formula	space group	theory	hole eff. mass (directional harmonic avg.) [m0]
YScGa2O6	P-3m1, #164	GGA-PBEsol	1.141